DFT results

1. β-Si3N4(0001) with 6.0 NH2 and 6.0 NH per nm², etch step (*N)2(*NH)SiBr + HF(g) → (*N)2(*NH)SiF + HBr(g) (HF replacing Br), 1.50 nm² cell: RPBE//r²SCAN+rVV10 (remark: r2SCAN+rVV10 missed its lab check on barriers) intrinsic activation barrier (referenced to the adsorbed reactants) 1.33 eV, ΔE‡ measured from the separated reactants 0.87 eV, energy barrier for the back reaction from the adsorbed product complex 1.65 eV
2. InGaZnO₄ quenched into the amorphous state at 3 K ps⁻¹, O atom (bonded to 2 In and 1 Ga; 2.64 Å from the defect) at interstitial H (charge +1; as a hydroxyl; nearest metals Ga at 2.3 Å, Ga at 2.6 Å, In at 2.8 Å, In at 3.1 Å and In at 3.1 Å): HSE06 on r²SCAN geometries (remark: such values missed their lab check; a learned potential made the glass) electric quadrupole coupling constant C_Q of the O-17 nucleus 5.94 MHz
3. HNCO/Cu(111), clean surface, coverage 1.14 per nm², intact: vdW-DF2 (remark: the same calculation in r2SCAN+rVV10 missed its lab check) adsorption energy (negative if bound) 0.22 eV
4. the gas-phase dissociative ionization e⁻ + SiI(OMe) → SiI⁺ + OCH3 + 2 e⁻: PBE0-D3(BJ)//ωB97X-D3(BJ) (remark: not checked against measurements) reaction threshold energy from thermochemistry at 0 K 11.76 eV